Relaxed structures from a DFT study of these cases:
- bis(ethylbenzene)molybdenum adsorbed on dried amorphous SiO2, with strained, exposed Si and 1.4 free OH per nm²
- the reaction Mo(PhEt)2 → Mo(PhEt)* + PhEt (with further changes of bonds; Mo(PhEt)2 = bis(ethylbenzene)molybdenum) on dried amorphous SiO2, with strained, exposed Si and 1.4 free OH per nm²
- the reaction O-H* + Mo(PhEt)2 → O-Mo(PhEt)(PhEt·H)* (Mo(PhEt)2 = bis(ethylbenzene)molybdenum) on dried amorphous SiO2, with strained, exposed Si and 1.4 free OH per nm²

They can include metastable forms and reference structures, such as a clean host or a free molecule. Learned potentials proposed many of the starting structures, and made any amorphous part.

A slab (C16H28MoO58Si29), relaxed in r2SCAN+rVV10 with the first 34 atoms held:
132
Lattice="12.0481 0 0 -0.1842 12.0409 0 0 0 32.5" pbc="T T F"
H 6.495 8.504 6
H 1.397 2.37 6.221
H 5.891 4.253 6.189
H 11.44 11.547 6.236
O 0.269 11.59 6.618
O 0.771 2.226 6.933
O 8.161 3.645 7.092
H 10.634 4.226 7.212
Si 6.606 3.958 7.436
Si 6.571 8.685 7.449
Si 0.771 0.764 7.654
O 7.192 10.182 7.744
H 2.94 4.14 7.884
Si 9.444 3.98 8.027
O 5.941 2.668 8.148
O 7.549 7.546 8.092
O 5.076 8.57 8.086
O 2.237 0.405 8.21
O 6.488 5.182 8.481
O 9.145 0.083 8.704
O 11.695 0.874 8.784
O 9.067 5.368 8.81
O 3.884 10.753 8.875
O 9.703 2.679 8.951
Si 7.654 6.183 8.968
Si 7.948 10.878 9
Si 3.326 0.06 9.346
Si 10.2 1.178 9.301
Si 4.285 9.267 9.312
O 8.806 9.659 9.647
O 2.968 8.441 9.835
O 6.863 11.426 10.101
O 5.329 9.28 10.562
O 2.308 11.819 10.685
Si 2.981 4.293 9.356
O 3.074 5.886 9.519
Si 5.341 2.504 9.634
O 4.484 1.141 9.652
O 4.337 3.697 10.008
O 1.748 3.64 10.206
O 7.382 6.409 10.547
O 6.6 2.632 10.639
Si 2.866 7.039 10.603
O 10.449 1.071 10.871
O 1.412 6.794 11.275
Si 9.118 9.524 11.274
O 9.166 3.238 11.56
O 4.103 7.118 11.663
O 10.536 10.153 11.727
Si 7.07 11.615 11.682
Si 7.725 2.519 11.768
Si 1.371 3.319 11.765
O 9.015 7.993 11.779
O 8.1 0.938 11.894
Si 10.456 2.289 11.931
O 11.812 3.146 11.874
Si 7.735 7.011 12.005
Si 5.049 8.419 11.954
O 7.967 10.34 12.083
Si 2.028 0.288 12.163
O 2.099 1.929 12.224
O 6.457 7.879 12.526
O 0.314 11.901 12.496
O 5.787 11.888 12.643
O 1.784 4.623 12.678
Si 1.21 6.164 12.762
O 4.304 9.379 13.012
Si 11.336 10.751 13.017
O 8.055 5.888 13.124
O 7.177 2.994 13.185
O 10.221 1.578 13.341
O 11.746 6.122 13.344
O 2.823 11.634 13.261
O 0.218 9.55 13.583
O 1.951 7.305 13.684
Si 3.603 10.426 14.027
O 10.244 11.316 14.14
Si 9.32 0.514 14.223
Si 6.26 0.055 14.273
O 7.69 11.685 14.334
Si 1.201 8.565 14.427
H 1.091 2.002 14.638
Si 7.507 2.658 14.745
Si 8.257 5.699 14.743
H 4.134 3.027 14.863
Si 11.394 6.333 14.944
O 2.471 9.55 14.88
O 4.851 11.153 14.872
O 6.239 1.558 14.956
H 4.858 5.423 14.956
O 9.777 6.209 15.073
O 8.788 1.744 15.223
O 7.854 4.18 15.255
O 0.11 7.756 15.383
H 7.336 7.587 15.493
H 0.672 0.569 15.586
C 3.7 3.696 15.599
O 7.223 6.637 15.57
C 0.978 1.616 15.652
C 4.114 5.05 15.65
O 11.949 5.125 15.851
H 3.071 1.15 15.969
H 0.173 2.183 16.125
H 0.806 5.125 16.192
C 2.286 1.753 16.436
C 2.752 3.179 16.518
C 3.553 5.924 16.614
H 3.87 6.96 16.659
H 5.358 0.668 17.429
H 2.147 1.362 17.449
H 7.068 2.524 17.36
C 2.202 4.061 17.494
C 2.585 5.434 17.529
Mo 4.423 4.145 17.735
H 7.394 4.977 17.736
C 6.423 3.063 18.047
H 1.471 3.687 18.204
C 6.638 4.439 18.293
H 2.163 6.092 18.28
C 5.234 0.868 18.497
C 5.415 2.339 18.74
H 4.21 0.585 18.754
H 7.253 0.281 19.042
H 5.895 11.002 19.108
C 5.839 5.117 19.239
C 6.224 0.025 19.303
H 5.986 6.176 19.414
C 4.636 3.03 19.703
C 4.835 4.411 19.948
H 3.857 2.496 20.237
H 6.102 0.196 20.374
H 4.218 4.926 20.675

A slab (C16H28MoO58Si29), relaxed in r2SCAN+rVV10 with the first 34 atoms held:
132
Lattice="12.0481 0 0 -0.1842 12.0409 0 0 0 32.5" pbc="T T F"
H 6.495 8.504 6
H 1.397 2.37 6.221
H 5.891 4.253 6.189
H 11.44 11.547 6.236
O 0.269 11.59 6.618
O 0.771 2.226 6.933
O 8.161 3.645 7.092
H 10.634 4.226 7.212
Si 6.606 3.958 7.436
Si 6.571 8.685 7.449
Si 0.771 0.764 7.654
O 7.192 10.182 7.744
H 2.94 4.14 7.884
Si 9.444 3.98 8.027
O 5.941 2.668 8.148
O 7.549 7.546 8.092
O 5.076 8.57 8.086
O 2.237 0.405 8.21
O 6.488 5.182 8.481
O 9.145 0.083 8.704
O 11.695 0.874 8.784
O 9.067 5.368 8.81
O 3.884 10.753 8.875
O 9.703 2.679 8.951
Si 7.654 6.183 8.968
Si 7.948 10.878 9
Si 3.326 0.06 9.346
Si 10.2 1.178 9.301
Si 4.285 9.267 9.312
O 8.806 9.659 9.647
O 2.968 8.441 9.835
O 6.863 11.426 10.101
O 5.329 9.28 10.562
O 2.308 11.819 10.685
Si 2.924 4.279 9.369
Si 5.336 2.525 9.638
O 3.005 5.873 9.556
O 4.492 1.143 9.66
O 4.286 3.684 10.004
O 1.686 3.625 10.234
O 7.402 6.436 10.547
O 6.596 2.767 10.627
Si 2.857 7.048 10.626
O 10.447 1.045 10.881
Si 9.188 9.554 11.24
O 1.428 6.823 11.361
O 10.684 10.088 11.524
O 9.22 3.235 11.639
O 4.115 7.126 11.666
Si 7.134 11.661 11.669
O 8.063 1.027 11.791
Si 7.725 2.598 11.76
Si 1.346 3.281 11.803
O 9.044 8.039 11.779
Si 5.062 8.429 11.948
Si 10.421 2.177 12.033
O 11.813 3.013 12.035
Si 7.766 7.063 11.991
O 8.114 10.444 12.076
Si 2.072 0.299 12.164
O 2.153 1.931 12.248
O 6.475 7.907 12.523
O 0.353 11.921 12.488
O 5.844 11.877 12.636
O 1.768 4.594 12.705
Si 1.238 6.141 12.826
Si 11.457 10.641 12.842
O 4.331 9.382 13.02
O 8.11 5.96 13.118
O 7.168 3.104 13.163
O 0.458 9.476 13.282
O 2.874 11.657 13.262
O 10.118 1.444 13.438
O 11.773 6.107 13.422
O 2.013 7.225 13.791
Si 3.667 10.46 14.024
O 10.343 11.027 13.967
Si 6.312 0.129 14.247
Si 1.282 8.585 14.354
O 7.742 11.812 14.35
Si 9.557 0.269 14.487
Si 7.395 2.83 14.746
Si 8.245 5.846 14.742
H 0.182 1.297 14.927
O 6.164 1.646 14.888
O 2.52 9.577 14.872
O 4.92 11.184 14.862
Si 11.417 6.464 14.989
H 10.654 3.233 15.11
O 7.576 4.421 15.238
O 9.817 6.145 15.153
H 6.542 7.189 15.236
O 0.048 7.961 15.279
O 8.616 2.112 15.446
O 7.459 7.06 15.488
H 2.776 0.795 15.881
C 11.928 1.686 15.893
C 11.081 2.79 15.998
O 0.195 5.57 16.055
H 10.251 9.601 16.182
H 0.673 11.268 16.223
H 11.92 4.691 16.28
H 7.928 10.548 16.454
C 2.642 0.278 16.834
Mo 9.838 1.107 16.838
H 3.102 11.44 16.839
C 0.995 11.916 17.042
H 6.814 0.495 17.139
C 0.292 1.086 17.113
C 8.333 11.236 17.183
C 10.691 3.199 17.321
C 10.377 9.761 17.254
H 9.964 3.999 17.397
H 11.448 9.853 17.429
C 7.773 0.293 17.6
H 2.986 0.95 17.622
C 9.676 11.027 17.648
H 10.393 7.654 17.754
H 8.786 8.378 17.799
C 9.839 8.554 18.026
H 0.916 11.332 17.965
C 0.472 1.986 18.264
C 11.704 3.045 18.371
C 8.338 1.262 18.474
H 7.778 2.139 18.763
C 10.088 11.823 18.767
H 1.265 1.778 18.973
C 9.56 0.906 19.146
H 9.94 8.7 19.104
H 11.786 3.777 19.167
H 11.039 11.612 19.244
H 9.974 1.571 19.894

A slab (C16H28MoO58Si29), relaxed in r2SCAN+rVV10 with the first 34 atoms held:
132
Lattice="12.0481 0 0 -0.1842 12.0409 0 0 0 32.5" pbc="T T F"
H 6.495 8.504 6
H 1.397 2.37 6.221
H 5.891 4.253 6.189
H 11.44 11.547 6.236
O 0.269 11.59 6.618
O 0.771 2.226 6.933
O 8.161 3.645 7.092
H 10.634 4.226 7.212
Si 6.606 3.958 7.436
Si 6.571 8.685 7.449
Si 0.771 0.764 7.654
O 7.192 10.182 7.744
H 2.94 4.14 7.884
Si 9.444 3.98 8.027
O 5.941 2.668 8.148
O 7.549 7.546 8.092
O 5.076 8.57 8.086
O 2.237 0.405 8.21
O 6.488 5.182 8.481
O 9.145 0.083 8.704
O 11.695 0.874 8.784
O 9.067 5.368 8.81
O 3.884 10.753 8.875
O 9.703 2.679 8.951
Si 7.654 6.183 8.968
Si 7.948 10.878 9
Si 3.326 0.06 9.346
Si 10.2 1.178 9.301
Si 4.285 9.267 9.312
O 8.806 9.659 9.647
O 2.968 8.441 9.835
O 6.863 11.426 10.101
O 5.329 9.28 10.562
O 2.308 11.819 10.685
Si 2.979 4.29 9.357
O 3.068 5.884 9.518
Si 5.342 2.504 9.634
O 4.483 1.142 9.652
O 4.338 3.698 10.008
O 1.751 3.635 10.214
O 7.381 6.41 10.547
O 6.598 2.632 10.641
Si 2.866 7.038 10.601
O 10.443 1.067 10.871
O 1.412 6.797 11.275
Si 9.122 9.522 11.272
O 9.164 3.234 11.563
O 4.105 7.114 11.659
O 10.542 10.149 11.722
Si 7.072 11.612 11.682
Si 7.721 2.522 11.774
Si 1.367 3.316 11.772
O 9.016 7.991 11.778
O 8.091 0.939 11.906
Si 10.452 2.283 11.933
O 11.809 3.14 11.875
Si 7.735 7.011 12.004
Si 5.049 8.417 11.952
O 7.974 10.341 12.081
Si 2.028 0.286 12.164
O 2.094 1.926 12.237
O 6.457 7.881 12.525
O 0.314 11.899 12.497
O 5.785 11.868 12.641
O 1.773 4.624 12.682
Si 1.205 6.166 12.759
O 4.297 9.372 13.01
Si 11.337 10.747 13.014
O 8.053 5.887 13.122
O 7.175 3.006 13.189
O 10.22 1.569 13.341
O 11.738 6.135 13.336
O 2.822 11.631 13.263
O 0.221 9.545 13.576
O 1.95 7.299 13.687
Si 3.602 10.421 14.026
O 10.243 11.306 14.136
Si 9.317 0.504 14.223
Si 6.264 0.04 14.269
O 7.692 11.668 14.337
Si 1.201 8.564 14.425
H 4.988 4.28 14.491
Si 7.505 2.655 14.749
Si 8.253 5.697 14.741
H 0.937 1.608 14.835
O 6.245 1.544 14.936
Si 11.381 6.344 14.935
O 2.47 9.547 14.881
O 4.851 11.145 14.871
H 3.803 2.149 15.038
O 9.765 6.236 15.072
O 8.785 1.734 15.222
O 7.882 4.174 15.254
C 4.244 4.259 15.28
O 0.107 7.758 15.381
H 7.303 7.571 15.483
C 3.553 3.056 15.575
O 7.203 6.62 15.566
O 11.92 5.127 15.84
H 4.473 6.359 15.769
C 0.605 1.594 15.876
H 0.081 0.65 16.05
H 11.945 2.414 16.005
C 3.933 5.445 15.985
H 0.808 5.057 16.076
C 2.561 3.005 16.584
H 2.478 0.885 16.692
C 1.799 1.733 16.826
C 2.942 5.418 16.999
H 5.817 0.435 17.289
C 2.267 4.197 17.307
H 7.281 2.471 17.366
Mo 4.463 3.845 17.532
H 2.716 6.316 17.564
H 7.322 4.936 17.805
H 1.454 1.707 17.864
C 6.524 2.926 17.998
H 1.526 4.174 18.099
C 5.522 0.615 18.325
C 6.581 4.313 18.287
H 4.5 0.241 18.431
C 5.536 2.094 18.586
H 6.253 10.828 19.067
H 7.485 0.208 19.161
C 5.651 4.881 19.184
C 6.272 11.9 19.272
H 5.676 5.945 19.391
C 4.606 2.681 19.479
C 4.657 4.067 19.778
H 3.836 2.062 19.926
H 6.165 0.013 20.312
H 3.923 4.504 20.445

A slab (C16H28MoO58Si29), relaxed in r2SCAN+rVV10 with the first 34 atoms held:
132
Lattice="12.0481 0 0 -0.1842 12.0409 0 0 0 32.5" pbc="T T F"
H 6.495 8.504 6
H 1.397 2.37 6.221
H 5.891 4.253 6.189
H 11.44 11.547 6.236
O 0.269 11.59 6.618
O 0.771 2.226 6.933
O 8.161 3.645 7.092
H 10.634 4.226 7.212
Si 6.606 3.958 7.436
Si 6.571 8.685 7.449
Si 0.771 0.764 7.654
O 7.192 10.182 7.744
H 2.94 4.14 7.884
Si 9.444 3.98 8.027
O 5.941 2.668 8.148
O 7.549 7.546 8.092
O 5.076 8.57 8.086
O 2.237 0.405 8.21
O 6.488 5.182 8.481
O 9.145 0.083 8.704
O 11.695 0.874 8.784
O 9.067 5.368 8.81
O 3.884 10.753 8.875
O 9.703 2.679 8.951
Si 7.654 6.183 8.968
Si 7.948 10.878 9
Si 3.326 0.06 9.346
Si 10.2 1.178 9.301
Si 4.285 9.267 9.312
O 8.806 9.659 9.647
O 2.968 8.441 9.835
O 6.863 11.426 10.101
O 5.329 9.28 10.562
O 2.308 11.819 10.685
Si 2.934 4.282 9.367
Si 5.336 2.521 9.635
O 3.016 5.876 9.552
O 4.491 1.143 9.659
O 4.295 3.687 10.005
O 1.698 3.63 10.23
O 6.605 2.746 10.615
O 7.404 6.427 10.551
Si 2.858 7.047 10.624
O 10.446 1.049 10.879
Si 9.178 9.55 11.246
O 1.425 6.818 11.351
O 9.217 3.234 11.633
O 10.661 10.103 11.55
Si 7.728 2.585 11.749
O 4.111 7.126 11.667
Si 7.126 11.652 11.672
O 8.066 1.014 11.812
Si 1.354 3.289 11.798
O 9.041 8.03 11.781
Si 5.06 8.428 11.95
Si 10.433 2.189 12.023
O 11.817 3.035 12.01
Si 7.764 7.054 11.997
O 8.087 10.422 12.078
Si 2.063 0.3 12.162
O 2.151 1.935 12.246
O 6.47 7.896 12.525
O 0.343 11.933 12.487
O 5.835 11.874 12.637
O 1.776 4.601 12.703
Si 1.237 6.147 12.82
Si 11.426 10.674 12.87
O 4.327 9.382 13.02
O 7.15 3.1 13.143
O 8.105 5.951 13.132
O 0.425 9.506 13.313
O 2.866 11.655 13.257
O 10.157 1.461 13.426
O 11.774 6.103 13.421
O 2.001 7.245 13.777
Si 3.656 10.458 14.021
O 10.316 11.078 13.99
Si 6.306 0.108 14.249
Si 1.266 8.599 14.356
O 7.729 11.779 14.36
Si 9.519 0.342 14.502
Si 7.406 2.791 14.71
Si 8.267 5.809 14.75
H 0.119 1.448 14.921
O 6.171 1.635 14.889
O 2.512 9.58 14.873
O 4.907 11.18 14.865
Si 11.43 6.458 14.992
H 10.548 3.346 15.163
O 7.653 4.35 15.248
O 9.831 6.129 15.158
O 8.653 1.99 15.308
H 6.526 7.085 15.302
O 0.046 7.957 15.285
O 7.452 6.979 15.532
H 2.656 0.926 15.763
C 11.851 1.801 15.895
C 11 2.9 16.037
O 0.223 5.57 16.051
H 10.444 9.685 16.217
H 0.607 11.367 16.204
H 11.956 4.693 16.289
H 8.03 10.531 16.432
C 2.573 0.428 16.731
H 3.061 11.611 16.732
Mo 9.841 1.135 16.87
C 0.948 12.028 17.005
H 6.837 0.434 17.102
C 0.215 1.175 17.112
C 8.398 11.228 17.173
C 10.475 9.807 17.301
C 10.616 3.279 17.364
H 2.925 1.129 17.49
H 9.878 4.068 17.461
C 7.792 0.259 17.583
H 8.866 8.376 17.641
H 11.524 9.902 17.577
H 10.487 7.687 17.741
C 9.728 11.052 17.678
H 0.926 11.449 17.933
C 9.886 8.567 17.979
C 0.42 2.073 18.267
C 11.64 3.118 18.405
C 8.303 1.241 18.474
H 7.702 2.091 18.763
C 10.098 11.867 18.797
H 1.238 1.874 18.95
H 9.872 8.682 19.066
C 9.528 0.929 19.163
H 11.729 3.846 19.203
H 11.049 11.69 19.286
H 9.91 1.608 19.914

A slab (C16H28MoO58Si29), relaxed in r2SCAN+rVV10 with the first 34 atoms held:
132
Lattice="12.0481 0 0 -0.1842 12.0409 0 0 0 32.5" pbc="T T F"
H 6.495 8.504 6
H 1.397 2.37 6.221
H 5.891 4.253 6.189
H 11.44 11.547 6.236
O 0.269 11.59 6.618
O 0.771 2.226 6.933
O 8.161 3.645 7.092
H 10.634 4.226 7.212
Si 6.606 3.958 7.436
Si 6.571 8.685 7.449
Si 0.771 0.764 7.654
O 7.192 10.182 7.744
H 2.94 4.14 7.884
Si 9.444 3.98 8.027
O 5.941 2.668 8.148
O 7.549 7.546 8.092
O 5.076 8.57 8.086
O 2.237 0.405 8.21
O 6.488 5.182 8.481
O 9.145 0.083 8.704
O 11.695 0.874 8.784
O 9.067 5.368 8.81
O 3.884 10.753 8.875
O 9.703 2.679 8.951
Si 7.654 6.183 8.968
Si 7.948 10.878 9
Si 3.326 0.06 9.346
Si 10.2 1.178 9.301
Si 4.285 9.267 9.312
O 8.806 9.659 9.647
O 2.968 8.441 9.835
O 6.863 11.426 10.101
O 5.329 9.28 10.562
O 2.308 11.819 10.685
Si 2.97 4.278 9.361
O 3.063 5.873 9.526
Si 5.347 2.504 9.631
O 4.488 1.139 9.657
O 4.327 3.684 10.014
O 1.734 3.625 10.217
O 7.387 6.421 10.548
O 6.642 2.671 10.576
Si 2.872 7.036 10.599
O 10.423 1.052 10.882
Si 9.162 9.53 11.25
O 1.421 6.797 11.282
O 10.642 10.08 11.568
O 9.193 3.219 11.666
O 4.109 7.116 11.659
Si 7.115 11.629 11.685
Si 7.712 2.556 11.76
Si 1.355 3.287 11.773
O 9.027 8.007 11.779
O 8.064 0.986 11.902
O 11.81 3.073 11.929
Si 5.052 8.421 11.948
Si 10.444 2.204 12.02
Si 7.747 7.037 11.998
O 8.057 10.385 12.08
Si 2.039 0.281 12.161
O 2.114 1.919 12.249
O 6.458 7.885 12.53
O 0.327 11.892 12.477
O 1.762 4.602 12.684
O 5.825 11.827 12.659
Si 1.209 6.146 12.751
Si 11.347 10.695 12.903
O 4.298 9.36 13.021
O 7.037 3.109 13.095
O 8.081 5.922 13.124
O 11.726 6.121 13.302
O 2.828 11.629 13.268
O 10.291 1.499 13.444
O 0.285 9.508 13.453
O 1.952 7.255 13.712
O 10.2 11.16 13.944
Si 3.622 10.429 14.025
Si 6.282 0.068 14.277
Si 1.21 8.562 14.374
O 7.7 11.74 14.436
Si 9.451 0.484 14.529
H 0.237 1.094 14.576
Si 7.378 2.743 14.639
Si 8.254 5.738 14.736
O 6.147 1.607 14.884
Si 11.419 6.335 14.9
O 2.468 9.546 14.876
O 4.858 11.155 14.88
O 8.677 1.941 15.111
O 9.83 6.033 15.125
O 7.644 4.279 15.227
H 6.547 7.04 15.332
O 0.056 7.797 15.328
H 10.716 2.769 15.482
O 7.472 6.907 15.549
C 0.168 1.218 15.646
H 8.689 10.115 15.642
H 0.015 4.356 15.749
O 0.232 5.291 15.803
H 1.403 11.686 16.114
C 11.336 2.208 16.17
C 0.92 0.402 16.505
H 10.788 9.146 16.557
C 9.055 10.439 16.604
H 7.48 11.907 16.891
Mo 10.75 0.15 17.145
C 10.236 9.887 17.118
H 9.604 3.818 17.304
C 8.356 11.445 17.323
C 11.158 2.396 17.554
C 0.795 0.609 17.899
C 10.233 3.442 18.114
H 11.647 5.095 18.108
C 11.944 1.576 18.413
C 10.684 10.305 18.395
C 8.802 11.853 18.59
H 1.166 12.021 18.584
H 9.56 2.967 18.835
C 10.973 4.592 18.8
H 11.594 9.885 18.808
H 8.445 0.568 19.147
H 10.258 5.326 19.176
C 9.956 11.256 19.157
H 11.835 1.683 19.484
H 11.561 4.231 19.648
C 10.375 11.578 20.563
H 11.466 11.558 20.64
H 10.236 0.548 20.824
H 10.097 9.557 21.309
H 8.683 10.591 21.499
C 9.773 10.571 21.545
H 10.077 10.797 22.568

A slab (C16H28MoO58Si29), relaxed in r2SCAN+rVV10 with the first 34 atoms held:
132
Lattice="12.0481 0 0 -0.1842 12.0409 0 0 0 32.5" pbc="T T F"
H 6.495 8.504 6
H 1.397 2.37 6.221
H 5.891 4.253 6.189
H 11.44 11.547 6.236
O 0.269 11.59 6.618
O 0.771 2.226 6.933
O 8.161 3.645 7.092
H 10.634 4.226 7.212
Si 6.606 3.958 7.436
Si 6.571 8.685 7.449
Si 0.771 0.764 7.654
O 7.192 10.182 7.744
H 2.94 4.14 7.884
Si 9.444 3.98 8.027
O 5.941 2.668 8.148
O 7.549 7.546 8.092
O 5.076 8.57 8.086
O 2.237 0.405 8.21
O 6.488 5.182 8.481
O 9.145 0.083 8.704
O 11.695 0.874 8.784
O 9.067 5.368 8.81
O 3.884 10.753 8.875
O 9.703 2.679 8.951
Si 7.654 6.183 8.968
Si 7.948 10.878 9
Si 3.326 0.06 9.346
Si 10.2 1.178 9.301
Si 4.285 9.267 9.312
O 8.806 9.659 9.647
O 2.968 8.441 9.835
O 6.863 11.426 10.101
O 5.329 9.28 10.562
O 2.308 11.819 10.685
Si 2.93 4.279 9.371
Si 5.34 2.522 9.642
O 3.007 5.872 9.565
O 4.493 1.142 9.661
O 4.294 3.686 10.003
O 1.695 3.619 10.234
O 7.373 6.457 10.53
Si 2.857 7.05 10.632
O 6.589 2.748 10.652
O 10.46 1.056 10.89
Si 9.214 9.542 11.225
O 1.426 6.826 11.366
O 10.739 10.024 11.445
O 9.221 3.239 11.615
O 4.112 7.135 11.674
Si 7.158 11.647 11.67
O 8.094 1.011 11.782
Si 7.738 2.579 11.766
Si 1.351 3.278 11.803
O 9.049 8.031 11.763
Si 10.423 2.2 12.038
O 11.817 3.025 12.034
Si 7.752 7.083 11.964
Si 5.056 8.441 11.954
O 8.156 10.445 12.071
Si 2.081 0.291 12.168
O 2.147 1.923 12.251
O 6.477 7.935 12.517
O 0.37 11.878 12.465
O 1.774 4.592 12.702
O 5.912 11.846 12.691
Si 1.233 6.135 12.826
Si 11.467 10.6 12.78
O 4.329 9.388 13.033
O 8.077 5.952 13.058
O 7.235 3.043 13.196
O 0.409 9.432 13.327
O 2.883 11.654 13.268
O 11.766 6.097 13.416
O 10.098 1.533 13.49
O 2.013 7.207 13.8
O 10.274 11.023 13.786
Si 3.666 10.459 14.045
Si 6.335 0.129 14.305
Si 9.597 0.258 14.42
Si 1.272 8.554 14.384
O 7.788 11.865 14.474
Si 8.171 5.891 14.679
Si 7.372 2.857 14.801
O 6.145 1.655 14.897
O 2.506 9.567 14.876
O 4.916 11.187 14.888
Si 11.352 6.427 14.973
O 9.736 6.205 15.095
O 7.458 4.497 15.164
H 6.474 7.254 15.159
O 0.073 7.867 15.328
O 7.391 7.118 15.408
O 8.525 2.233 15.694
H 11.352 2.316 15.659
O -0.054 5.364 16.033
H 11.036 11.632 16.011
C 10.412 0.339 16.108
H 11.412 4.623 16.23
C 11.017 1.667 16.462
H 8.509 11.286 17.034
H 6.395 3.794 17.074
C 9.291 12.015 17.225
H 5.334 1.535 17.264
H 8.356 5.237 17.519
C 11.307 2.006 17.76
Mo 8.945 2.195 17.825
C 7.045 3.542 17.904
H 11.902 2.883 17.99
C 8.189 4.349 18.11
C 5.575 1.505 18.329
C 9.843 0.18 18.557
H 5.789 0.46 18.573
C 6.803 2.327 18.581
C 10.742 1.248 18.835
H 10.018 9.526 18.841
H 4.136 3.03 18.891
H 3.498 1.384 18.952
C 4.379 1.997 19.147
C 9.072 4.006 19.17
H 9.926 4.632 19.396
H 8.121 11.044 19.443
C 7.698 2.017 19.656
C 9.151 11.339 19.66
C 10.03 10.091 19.775
H 11.046 1.448 19.853
C 8.729 2.922 20.012
H 11.066 10.36 19.989
H 4.592 1.96 20.218
H 7.505 1.142 20.262
H 9.674 9.439 20.574
H 9.149 11.878 20.613
H 9.395 2.656 20.823

A slab (H8O58Si29), relaxed in r2SCAN+rVV10 with the first 34 atoms held:
95
Lattice="12.0481 0 0 -0.1842 12.0409 0 0 0 32.5" pbc="T T F"
H 6.495 8.504 6
H 1.397 2.37 6.221
H 5.891 4.253 6.189
H 11.44 11.547 6.236
O 0.269 11.59 6.618
O 0.771 2.226 6.933
O 8.161 3.645 7.092
H 10.634 4.226 7.212
Si 6.606 3.958 7.436
Si 6.571 8.685 7.449
Si 0.771 0.764 7.654
O 7.192 10.182 7.744
H 2.94 4.14 7.884
Si 9.444 3.98 8.027
O 5.941 2.668 8.148
O 7.549 7.546 8.092
O 5.076 8.57 8.086
O 2.237 0.405 8.21
O 6.488 5.182 8.481
O 9.145 0.083 8.704
O 11.695 0.874 8.784
O 9.067 5.368 8.81
O 3.884 10.753 8.875
O 9.703 2.679 8.951
Si 7.654 6.183 8.968
Si 7.948 10.878 9
Si 3.326 0.06 9.346
Si 10.2 1.178 9.301
Si 4.285 9.267 9.312
O 8.806 9.659 9.647
O 2.968 8.441 9.835
O 6.863 11.426 10.101
O 5.329 9.28 10.562
O 2.308 11.819 10.685
Si 2.98 4.294 9.355
O 3.068 5.886 9.522
Si 5.341 2.506 9.634
O 4.484 1.143 9.652
O 4.336 3.699 10.006
O 1.747 3.639 10.205
O 6.596 2.643 10.643
O 7.395 6.402 10.553
Si 2.861 7.041 10.605
O 10.466 1.078 10.869
O 1.405 6.797 11.278
Si 9.109 9.525 11.278
O 9.172 3.246 11.541
O 4.094 7.122 11.668
O 10.525 10.164 11.729
Si 7.071 11.623 11.682
Si 7.737 2.517 11.754
Si 1.374 3.322 11.764
O 9.013 7.994 11.786
O 8.118 0.938 11.858
Si 10.46 2.3 11.921
O 11.814 3.162 11.88
Si 7.739 7.006 12.016
Si 5.049 8.42 11.954
O 7.953 10.337 12.084
Si 2.029 0.292 12.162
O 2.094 1.932 12.23
O 6.448 7.859 12.523
O 0.312 11.911 12.496
O 5.792 11.925 12.642
O 1.791 4.627 12.677
Si 1.211 6.165 12.764
O 4.315 9.386 13.013
Si 11.335 10.759 13.011
O 8.063 5.884 13.143
O 7.215 2.974 13.186
O 10.219 1.6 13.337
O 2.823 11.635 13.254
O 11.748 6.109 13.353
O 0.223 9.557 13.564
O 1.947 7.307 13.687
Si 3.61 10.435 14.024
O 10.256 11.335 14.141
Si 9.331 0.527 14.224
Si 6.26 0.079 14.277
O 7.695 11.722 14.314
Si 1.201 8.578 14.419
Si 7.526 2.65 14.748
Si 8.273 5.697 14.762
O 2.473 9.557 14.87
O 4.853 11.172 14.863
O 6.25 1.578 14.983
Si 11.419 6.341 14.954
O 9.815 6.104 15.113
O 8.817 1.757 15.238
O 7.813 4.179 15.274
O 0.094 7.778 15.367
H 6.437 6.693 15.574
O 7.392 6.772 15.589
O 0.136 5.253 15.881
H 11.76 4.401 16.006
